formula; system; method; remark; E_ads for reactive adsorption from the gas phase (negative if exothermic) [eV]
SiCl4 adsorbed on dried amorphous SiO2, with strained, exposed Si and 1.4 free OH per nm²; coverage 0.69 per nm², reacted: split into SiCl3 (on O) and Cl (on Si), 1 Si-Cl bond opened; ωB97M-V//r2SCAN+rVV10; "the same calculation in r2SCAN+rVV10 missed its lab check; one small patch, and a learned potential made the glass; the surface is metastable, as it has a lower form; other products may be lower"; -3.32
F2 adsorbate on a bare silicon (100) substrate, p(2×2) buckled-dimer surface; coverage 0.85 per nm², reacted: split into 2 × F (on Si), 1 F-F bond opened; rev-vdW-DF2//r2SCAN+rVV10; the same calculation in r2SCAN+rVV10 missed its lab check; -9.18